{"compound": "orthorhombic Hf0.5Zr0.5O2(100) slab supported on non-crystalline SiO2", "system": "Si atom (bonded to 4 O at 1.60 to 1.65 Å; 3.0 Å from the defect's centre; 1.0 Å into the amorphous SiO2 from the interface) at an O vacancy with 2 La in place of Hf and Zr beside it (charge 0; 0.8 Å into the orthorhombic Hf0.5Zr0.5O2 from the interface) in a stack", "method": "HSE06 ΔSCF", "remark": "atoms' shifts narrowly missed their lab check; one small model of the interface; the alloy is an ordered stand-in; includes a wider rearrangement of the stack; atoms move off their sites; the frozen core made Si's shifts 12% too large in test molecules", "Si 2p BE shift (reference: mean peak position inside the amorphous SiO2, defect absent) [eV]": 0.51}
{"compound": "amorphous InGaZnO4 with an amorphous SiO2 overlayer", "system": "Si atom (bonded to 3 O at 1.58 to 1.69 Å and 1 Si at 2.39 Å; 1.4 Å from the defect's centre; 2.0 Å into the amorphous SiO2 from the interface) at an O vacancy (charge 0; 3.2 Å into the amorphous SiO2 from the interface) in a stack", "method": "HSE06 ΔSCF", "remark": "atoms' shifts narrowly missed their lab check; one small model of the interface; the frozen core made Si's shifts 12% too large in test molecules", "Si 2p binding energy shift with respect to the same atom without the defect [eV]": -0.58}
{"compound": "Si4O5N2/Si(001) interface", "system": "Si atom (bonded to 1 S at 2.13 Å and 3 Si at 2.31 to 2.34 Å; bonded to the added S; 1.3 Å into the Si from the interface) at a Si dangling bond (backed by three Si, a model of the Pb1 centre) with added SH (charge 0; 0.4 Å into the Si from the interface) in a stack", "method": "PBEsol ΔSCF on HSE06 geometries", "remark": "atoms' shifts narrowly missed their lab check; one small model of the interface; the frozen core made Si's shifts 12% too large in test molecules", "Si 2p binding energy shift with respect to the same atom without the defect [eV]": 0.29, "initial-state term of ΔEB(Si 2p) relative to the same atom in the defect-free model [eV]": 0.39, "screening part of the defect-induced Si 2p core-level shift (same atom, with vs. without the defect) [eV]": -0.10}
{"compound": "HfO2 on SiO2/Si(001)", "system": "Si atom (bonded to 1 O at 1.65 Å and 3 Si at 2.37 to 2.49 Å; 1.3 Å from the defect's centre; 0.4 Å into the Si from the Si/SiO2 interface at the channel's upper face) at an O vacancy (charge 0; 0.1 Å into the amorphous SiO2 from the Si/SiO2 interface at the channel's upper face) in a stack", "method": "PBEsol ΔSCF on HSE06 geometries", "remark": "atoms' shifts narrowly missed their lab check; one small model of the interface; the frozen core made Si's shifts 12% too large in test molecules", "Si 2p binding energy shift with respect to the same atom without the defect [eV]": -0.56, "initial-state term of ΔEB(Si 2p) relative to the same atom in the defect-free model [eV]": -0.15, "screening part of the defect-induced Si 2p core-level shift (same atom, with vs. without the defect) [eV]": -0.41}
{"compound": "SiO2 on the polar faces of 4H-SiC", "system": "Si atom (bonded to 3 O at 1.62 to 1.67 Å and 1 Si at 2.49 Å; 1.3 Å from the defect's centre; 4.6 Å into the amorphous SiO2 from the interface at the C face (000-1) of 4H-SiC) at an O vacancy (charge 0; 4.3 Å into the amorphous SiO2 from the interface at the C face (000-1) of 4H-SiC) in a stack", "method": "r²SCAN ΔSCF on HSE06 geometries", "remark": "atoms' shifts narrowly missed their lab check; one small model of the interface; the frozen core made Si's shifts 12% too large in test molecules", "Si 2p binding energy shift with respect to the same atom without the defect [eV]": -0.67}
{"compound": "pseudomorphic Si0.5Ge0.5 layer on the Si(001) substrate", "system": "Si atom (bonded to 1 H at 1.56 Å and 3 Si at 2.33 to 2.34 Å; bonded to the added H; 0.9 Å into the Si from the interface) at interstitial H (charge +1; at the interface) in a stack", "method": "HSE06 ΔSCF", "remark": "atoms' shifts narrowly missed their lab check; one small model of the interface; the frozen core made Si's shifts 12% too large in test molecules; includes this model's interface dipole", "Si 2p XPS peak shift towards higher binding energy from the mean peak position inside defect-free Si0.5Ge0.5 [eV]": 0.85}
{"compound": "Si3N4/GaN structure with polar interfaces", "system": "Si atom (bonded to 4 N at 1.72 to 1.94 Å; 0.0 Å from the defect's centre; 0.6 Å into the amorphous Si3N4 from the interface at the N face (000-1) of GaN) at a Si dangling bond (backed by three N) (charge +1; 0.6 Å into the amorphous Si3N4 from the interface at the N face (000-1) of GaN) in a stack", "method": "HSE06 ΔSCF", "remark": "atoms' shifts narrowly missed their lab check; one small model of the interface; the frozen core made Si's shifts 12% too large in test molecules", "Si 2p binding energy shift with respect to the same atom without the defect [eV]": 1.01}
{"compound": "SiO2/GaN(1-100)", "system": "Si atom (bonded to 1 H at 1.44 Å and 3 O at 1.58 to 1.63 Å; bonded to the added H; 1.9 Å into the amorphous SiO2 from the interface) at an N vacancy with added 2 H (charge +1; 0.3 Å into the amorphous SiO2 from the interface) in a stack", "method": "HSE06 ΔSCF", "remark": "atoms' shifts narrowly missed their lab check; one small model of the interface; atoms move off their sites; a lower structure may be missing; the frozen core made Si's shifts 12% too large in test molecules", "Si 2p BE shift (reference: mean peak position inside the amorphous SiO2, defect absent) [eV]": -0.17}
{"compound": "HfO2/SiO2 bilayer on (001)-oriented Si0.75Ge0.25 epitaxially strained to the Si lattice", "system": "Si atom (bonded to 1 O at 1.68 Å, 1 N at 1.70 Å, 1 Si at 2.31 Å and 1 Ge at 2.33 Å; bonded to the added N; 0.7 Å into the Si0.75Ge0.25 from the Si0.75Ge0.25/SiO2 interface at the channel's upper face) at a Si dangling bond (backed by one Ge, one O and one Si) with added NH2 (charge 0; 0.3 Å into the amorphous SiO2 from the Si0.75Ge0.25/SiO2 interface at the channel's upper face) in a stack", "method": "HSE06 ΔSCF", "remark": "atoms' shifts narrowly missed their lab check; one small model of the interface; the alloy is an ordered stand-in; the frozen core made Si's shifts 12% too large in test molecules", "Si 2p binding energy shift with respect to the same atom without the defect [eV]": 0.15}
{"compound": "amorphous SiO2 with a monoclinic HfO2(001) overlayer", "system": "Si atom (bonded to 4 O at 1.60 to 1.65 Å; 3.5 Å from the defect's centre; 4.3 Å into the amorphous SiO2 from the other interface) at interstitial H (charge +1; 6.7 Å into the amorphous SiO2 from the interface) in a stack", "method": "PBEsol ΔSCF on HSE06 geometries", "remark": "atoms' shifts narrowly missed their lab check; one small model of the interface; the frozen core made Si's shifts 12% too large in test molecules", "Si 2p BE shift (reference: mean peak position inside the amorphous SiO2, defect absent) [eV]": 0.76, "initial-state (IS) core-level shift ΔEIS of Si 2p, with the mean binding energy inside the defect-free amorphous SiO2 taken as zero [eV]": 0.87, "screening contribution to the Si 2p binding-energy shift with respect to the average inside the a-SiO2 without the defect [eV]": -0.11}
{"compound": "Si3N4 with an overlayer of SiO2", "system": "Si atom (bonded to 4 O at 1.62 to 1.64 Å; 2.8 Å from the defect's centre; 3.7 Å into the amorphous SiO2 from the other interface) at an O vacancy (charge +2; 5.1 Å into the amorphous SiO2 from the interface) in a stack", "method": "PBEsol ΔSCF on HSE06 geometries", "remark": "atoms' shifts narrowly missed their lab check; one small model of the interface; the frozen core made Si's shifts 12% too large in test molecules; includes this model's interface dipole", "Si 2p BE shift (reference: mean peak position inside the amorphous Si3N4, defect absent) [eV]": 2.73, "initial-state (IS) core-level shift ΔEIS of Si 2p, with the mean binding energy inside the defect-free amorphous Si3N4 taken as zero [eV]": 1.78, "screening contribution to the Si 2p binding-energy shift with respect to the average inside the a-Si3N4 without the defect [eV]": 0.95}
{"compound": "SiO2/Si(001) (biaxial strain: 1.5%, compressive)", "system": "Si atom (bonded to 1 H at 1.60 Å and 3 Si at 2.32 to 2.33 Å; bonded to the added H; 8.7 Å into the Si from the other interface) at interstitial H (charge +1; 8.1 Å into the Si from the interface) in a stack", "method": "HSE06 ΔSCF", "remark": "atoms' shifts narrowly missed their lab check; one small model of the interface; the frozen core made Si's shifts 12% too large in test molecules", "Si 2p XPS chemical shift from the mean binding energy inside the defect-free silicon [eV]": 1.15}
{"compound": "4H-SiC", "space_group": "P63mc", "system": "interstitial Pt, 4H polytype, charge 0, atom: Si with 3 C at 1.79 to 2.05 Å and 1 Pt at 2.13 Å, 2.1 Å from the defect", "method": "HSE06 ΔSCF on r²SCAN geometries", "remark": "such values missed their lab check; the frozen core may make Si's shifts 10 to 20% too large", "silicon 2p core-electron binding energy minus its value at the same site in the defect-free lattice [eV]": -0.19, "Si 2p binding energy minus its site-averaged value in the defect-free lattice [eV]": -0.21}
{"compound": "ZrSiO4", "space_group": "No. 141", "system": "vacancy-F pair (V(Zr)–F(O)), charge -1, atom: Si with 3 O at 1.60 to 1.61 Å and 1 F at 1.62 Å, 1.6 Å from the defect", "method": "r²SCAN ΔSCF", "remark": "such values missed their lab check; the frozen core may make Si's shifts 10 to 20% too large", "ΔBE(Si 2p) vs. defect-free bulk [eV]": 0.50, "initial-state contribution to the Si 2p core-level shift relative to the perfect crystal [eV]": 0.34, "final-state term of the Si 2p CLS (referenced to the defect-free bulk) [eV]": 0.16}
{"compound": "beta-Si3N4", "system": "Si-Hf pair (Si(N)–Hf(Si)), charge +3, on the N site with 3 Si at 1.73 to 1.74 Å, atom: Si with 3 N at 1.72 to 1.81 Å, 1.7 Å from the defect", "method": "r²SCAN ΔSCF", "remark": "such values missed their lab check; the frozen core may make Si's shifts 10 to 20% too large", "ΔBE(Si 2p) vs. defect-free bulk [eV]": 0.16, "initial-state contribution to the Si 2p core-level shift relative to the perfect crystal [eV]": 0.68, "final-state term of the Si 2p CLS (referenced to the defect-free bulk) [eV]": -0.52}
{"compound": "cubic InP", "space_group": "No. 216", "system": "Si-O pair (Si(In)–O(P)), charge +2, atom: Si with 1 O at 1.63 Å and 3 P at 2.30 to 2.35 Å, part of the defect", "method": "HSE06 ΔSCF on r²SCAN geometries", "remark": "such values missed their lab check; one k-point can split like atoms by about 0.3 eV; the frozen core may make Si's shifts 10 to 20% too large", "Si 2p BE shift referenced to the silicon-on-indium defect with charge +1 [eV]": 0.30}
{"compound": "SiO2 on Si0.75Ge0.25(110) strained to Si", "system": "Si atom (bonded to 4 O at 1.58 to 1.76 Å; 2.4 Å from the defect's centre; 6.0 Å into the amorphous SiO2 from the other interface) at interstitial H (charge +1; 4.9 Å into the amorphous SiO2 from the interface) in a stack", "method": "HSE06 ΔSCF", "remark": "atoms' shifts narrowly missed their lab check; one small model of the interface; the frozen core made Si's shifts 12% too large in test molecules", "Si 2p binding energy shift with respect to the same atom without the defect [eV]": 2.00}
{"compound": "ZrHfO4", "space_group": "No. 7", "system": "Si-C pair (Si(Hf)–C(O)), polar orthorhombic phase, Hf and Zr in alternate (001) planes, charge +2, on the O site with 2 Hf at 2.12 to 2.24 Å and 2 Zr at 2.15 to 2.26 Å, atom: Si with 4 O at 1.69 to 1.90 Å and 1 C at 1.87 Å, part of the defect", "method": "r²SCAN ΔSCF", "remark": "such values missed their lab check; the frozen core may make Si's shifts 10 to 20% too large", "Si 2p BE shift referenced to the silicon-on-hafnium defect with charge 0 [eV]": -0.52, "Si 2p initial-state CLS vs. Si_Hf (q = 0) [eV]": -0.12, "Si 2p XPS shift due to final-state effects (referenced to silicon substituting for hafnium in the 0 charge state) [eV]": -0.40}
{"compound": "amorphous SiO2 with an amorphous Al2O3 overlayer", "system": "Si atom (bonded to 4 O at 1.56 to 1.77 Å; 2.7 Å from the defect's centre; 1.2 Å into the amorphous SiO2 from the interface) at an O vacancy (charge +2; 2.9 Å into the amorphous SiO2 from the interface) in a stack", "method": "PBEsol ΔSCF on HSE06 geometries", "remark": "atoms' shifts narrowly missed their lab check; one small model of the interface; the frozen core made Si's shifts 12% too large in test molecules", "Si 2p BE shift (reference: mean peak position inside the amorphous SiO2, defect absent) [eV]": 1.27, "initial-state (IS) core-level shift ΔEIS of Si 2p, with the mean binding energy inside the defect-free amorphous SiO2 taken as zero [eV]": 1.39, "screening contribution to the Si 2p binding-energy shift with respect to the average inside the a-SiO2 without the defect [eV]": -0.12}
{"compound": "wurtzite AlN", "space_group": "P63mc", "system": "Si on Al's site next to Y on Al's site, charge -1, atom: Si with 4 N at 1.80 to 2.26 Å and 1 Al at 2.57 Å, part of the defect", "method": "r²SCAN ΔSCF", "remark": "such values missed their lab check; the frozen core may make Si's shifts 10 to 20% too large", "Si 2p BE shift referenced to the silicon-on-aluminum defect with charge +1 [eV]": -2.71, "Si 2p initial-state CLS vs. Si_Al (q = +1) [eV]": -2.21, "Si 2p XPS shift due to final-state effects (referenced to silicon substituting for aluminum in the +1 charge state) [eV]": -0.50}
{"compound": "Si-I", "system": "Li-Pt pair (Li(i)–Pt(Si)), charge +1, atom: Si with 1 Pt at 2.36 Å, 3 Si at 2.38 Å and 1 Li at 2.68 Å, 2.4 Å from the defect", "method": "r²SCAN ΔSCF", "remark": "such values missed their lab check; the ground state's spin is unsure; one k-point can split like atoms by about 0.3 eV; the frozen core may make Si's shifts 10 to 20% too large; less sure, as charge may have moved towards the hole", "ΔBE(Si 2p) vs. defect-free bulk [eV]": 0.43, "final-state term of the Si 2p CLS (referenced to the defect-free bulk) [eV]": -0.22}
{"compound": "HfO2/SiO2 bilayer on (001)-oriented Si0.5Ge0.5 epitaxially strained to the Si lattice", "system": "Si atom (bonded to 1 O at 1.65 Å, 2 Ge at 2.39 to 2.42 Å and 1 Si at 2.48 Å; 1.3 Å from the defect's centre; 0.4 Å into the Si0.5Ge0.5 from the Si0.5Ge0.5/SiO2 interface at the channel's upper face) at an O vacancy (charge 0; 0.1 Å into the amorphous SiO2 from the Si0.5Ge0.5/SiO2 interface at the channel's upper face) in a stack", "method": "PBEsol ΔSCF on HSE06 geometries", "remark": "atoms' shifts narrowly missed their lab check; one small model of the interface; the alloy is an ordered stand-in; the frozen core made Si's shifts 12% too large in test molecules", "Si 2p XPS peak shift towards higher binding energy from the mean peak position inside defect-free Si0.5Ge0.5 [eV]": 0.98, "initial-state component of the Si 2p binding-energy shift, referenced to the average peak position inside the pristine Si0.5Ge0.5 [eV]": 0.71, "total Si 2p BE shift minus its initial-state part (ref. mean line inside defect-free Si0.5Ge0.5) [eV]": 0.27}